With r²SCAN+U, we obtain for CrMoO4 (space group P-421m) a volumetric mass density of 5.53 g/cm³ and an energy above the lowest-energy combination of other phases of -12 meV/atom.
Calculations on CdPdIn2Te4 (space group I-42m) with r²SCAN yield a volumetric mass density of 5.91 g/cm³, an energy above the lowest-energy combination of other phases of 105 meV/atom, a cohesive energy of 2.78 eV per atom and a total density of states (TDOS) at E_F of 0.02 per eV per atom.
With r²SCAN+rVV10, we obtain for Ba2Si2Te (space group I-42d) a volumetric mass density of 3.89 g/cm³, an energy above the lowest-energy combination of other phases of 193 meV/atom and a cohesive energy of 4.24 eV per atom.
With r²SCAN+rVV10, we obtain for Li3La2As3 (space group P63/mcm) a volumetric mass density of 4.33 g/cm³, an energy above the lowest-energy combination of other phases of 132 meV/atom and a cohesive energy of 4.02 eV per atom.
In the lab, As2O3 (P21/c) shows a density of 4020 kg/m³ (monoclinic (claudetite II)). Calculations on claudetite I (diarsenic trioxide) with r²SCAN+D4 yield a volumetric mass density of 4.23 g/cm³ and an energy above the lowest-energy combination of other phases of -124 meV/atom.
Calculations on CaAl2SiC3 (space group P63mc) with r²SCAN yield a volumetric mass density of 3.11 g/cm³, an energy above the lowest-energy combination of other phases of 90 meV/atom and a cohesive energy of 5.50 eV per atom.
With r²SCAN, we obtain for Ti3Zn2N2 (space group P-3m1) a volumetric mass density of 5.86 g/cm³, an energy above the lowest-energy combination of other phases of 58 meV/atom, a cohesive energy of 4.98 eV per atom and a total density of states (TDOS) at E_F of 0.41 per eV per atom.
Calculations on ZnIn8Al6SiP16 (space group P-4) with r²SCAN+rVV10 yield a volumetric mass density of 3.85 g/cm³, an energy above the lowest-energy combination of other phases of 17 meV/atom and a cohesive energy of 3.83 eV per atom.
Calculations on ordered Mg5.75Zn0.25SbAsN2 (space group Pmm2) with r²SCAN yield a volumetric mass density of 4.06 g/cm³, an energy above the lowest-energy combination of other phases of 22 meV/atom and a cohesive energy of 3.30 eV per atom.
With r²SCAN, we obtain for NaAg3Ta4O12 (space group R3c) a volumetric mass density of 8.69 g/cm³, an energy above the lowest-energy combination of other phases of 2 meV/atom and a cohesive energy of 6.18 eV per atom.
Calculations on GaSb5 (space group Cm) (no spin) with r²SCAN+rVV10 yield a volumetric mass density of 6.30 g/cm³, a cohesive energy of 2.86 eV per atom and a total density of states (TDOS) at E_F of 0.053 per eV per atom.
Calculations on Fe3(BO3)2 (space group Pnnm) with r²SCAN yield a volumetric mass density of 4.41 g/cm³, an energy above the lowest-energy combination of other phases of 93 meV/atom and a cohesive energy of 5.80 eV per atom.
With r²SCAN, we obtain for NbSbO5 (space group Cc) a volumetric mass density of 5.93 g/cm³, an energy above the lowest-energy combination of other phases of 8 meV/atom and a cohesive energy of 5.48 eV per atom.
With r²SCAN, we obtain for MgSeO4·2H2O (space group R3) a volumetric mass density of 2.86 g/cm³, an energy above the lowest-energy combination of other phases of 42 meV/atom and a cohesive energy of 3.84 eV per atom.
Calculations on W2NiPt3 (space group Pmmm) with r²SCAN yield a volumetric mass density of 19.33 g/cm³, an energy above the lowest-energy combination of other phases of 21 meV/atom, a cohesive energy of 6.53 eV per atom and a total density of states (TDOS) at E_F of 0.55 per eV per atom.
Calculations on CsTi9B12Sb6 (space group P-31m) with r²SCAN yield a volumetric mass density of 5.33 g/cm³, an energy above the lowest-energy combination of other phases of 78 meV/atom, a cohesive energy of 5.54 eV per atom and a total density of states (TDOS) at E_F of 0.40 per eV per atom.
With r²SCAN+D4, we obtain for Sc4Se3SCl4 (space group P3m1) a volumetric mass density of 3.30 g/cm³.
With r²SCANh, we obtain for KNa11Rh6F36 (space group P3) a volumetric mass density of 3.77 g/cm³.
With r²SCAN, we obtain for LiTaB3 (space group P6/mmm) (no spin) a volumetric mass density of 6.99 g/cm³, a cohesive energy of 6.16 eV per atom and a total density of states (TDOS) at E_F of 0.207 per eV per atom.
Calculations on Nb6AlBi (space group Pmma) with r²SCAN yield a volumetric mass density of 8.38 g/cm³, a cohesive energy of 5.66 eV per atom and a total density of states (TDOS) at E_F of 0.643 per eV per atom.
With r²SCAN+rVV10, we obtain for KAuF6 (space group R-3) a volumetric mass density of 5.23 g/cm³, an energy above the lowest-energy combination of other phases of -135 meV/atom and a cohesive energy of 2.98 eV per atom.
With r²SCAN+rVV10, we obtain for In2AlN3 (space group I-4m2) a volumetric mass density of 6.09 g/cm³, an energy above the lowest-energy combination of other phases of 74 meV/atom and a cohesive energy of 4.49 eV per atom.
Calculations on CaBi2O4 (space group P42/mbc) with r²SCAN yield a volumetric mass density of 6.36 g/cm³, an energy above the lowest-energy combination of other phases of 42 meV/atom and a cohesive energy of 4.41 eV per atom.
With r²SCAN+U, we obtain for Cu3HfTa3O11 (space group P63/m) a volumetric mass density of 8.41 g/cm³ and an energy above the lowest-energy combination of other phases of 30 meV/atom.